Simulation summary

Crystal, Space group, System, Theory, Remark, Result
Al4GeO8, C2/m, "(001) surface, 22.8 Å film", PBE, -, ionization potential 6.6 eV
CoSi, -, "(110) film, about 10 Å thick, with Ir for the outermost Co", LDA, doubtful, E_vac − EF 4.7 eV
C, R-3m, "sheet, 5 layers", rev-vdW-DF2, -, cleaving energy 0.3 J/m^2
AlInO3, C2/m, "(100) surface, film 6.3 angstroms in thickness", PBE, -, ionization potential 6.7 eV
ordered Hf0.5Zr0.5Se0.5S2.5, Pm, "sheet, 1L", LDA, -, calculated bandgap 0.8 eV
MoW2S8O, Cmmm, -, PBEsol, doubtful: the cell and its end members may not have kept one structure, mixing enthalpy with respect to Cmmm W2MoO9 and Cmmm W2MoS9 184.8 meV/atom
rhombohedral LaOF, -, "(11-20) surface, film 6.0 angstroms in thickness", PBE, -, EA 1.2 eV
CuO, P42/mmc, "N replacing O, with 6.25% nitrogen", PBE, -, lattice parameter along the a axis 2.949 Å; c-axis length 5.151 Å; average distance from the dopant site to its 4 nearest neighbors 1.917 Å; change in average atomic volume -0.414 %
Al5Ni4Co, P4/mmm, "(110) surface, film 6.0 angstroms in thickness", PBEsol, -, density of electronic states g(E) within roughly 0.2 eV on either side of the Fermi level 0.534 states/eV per atom
AlB3N3P, Cm, "(010) surface, film 7.0 angstroms in thickness", PET-MAD-S 1.6 (machine-learned potential), -, E_surf 1.1 J/m^2
Pb4Zr2HfSnO12, I4mm, -, SevenNet-0 (machine-learned potential), -, volume per atom 15 A^3/atom
ordered Mg0.25Cd0.75S0.25Se0.25Te0.5, Pmm2, -, PBEsol, -, hole effective mass mh* harmonically averaged over directions 0.523 mₑ; VRH shear modulus G 14.39 GPa; polycrystalline Young's modulus (Hill) 39.12 GPa; maximum zone-centre vibrational frequency of the computational cell 316.1 cm^-1; mixing enthalpy with respect to Pmm2 Cd4SSeTe2 and Pmm2 Mg4SSeTe2 -7.755 meV/atom